Simulation summary

Calculations on amorphous indium gallium oxide (1:5 In:Ga) with one O replaced by Cl (O site, originally CN = 4 with r(O–Ga) = 1.89, 1.93, 2.06, 2.28 Å) with r²SCAN (remark: a learned potential made the glass; not checked against measurements; one site in one model; includes a lasting rearrangement of the glass; a lower form of another sort isn't counted) yield a reaction energy of filling the O vacancy (negative if favourable) (from ½Cl2, charge 0 when empty and +1 when filled, Fermi level at the conduction band minimum) of -2.18 eV and a reaction energy of filling the O vacancy (negative if favourable) (from ½Cl2, charge +2 when empty and +1 when filled, Fermi level at the conduction band minimum) of -1.49 eV.

Calculations on amorphous gallium zinc oxide (1:2 Ga:Zn) with one O replaced by F (O site, original bond lengths 1.85 Å (Ga) and 1.97, 2.02, 2.12 Å (Zn)) with DD-PBE0 (remark: a learned potential made the glass; not checked against measurements; one site in one model) yield a reaction energy of filling the O vacancy (negative if favourable) (from ½F2, charge 0 when empty and +1 when filled, Fermi level at the conduction band minimum) of -3.91 eV and a reaction energy of filling the O vacancy (negative if favourable) (from ½F2, charge +2 when empty and +1 when filled, Fermi level at the conduction band minimum) of -5.58 eV.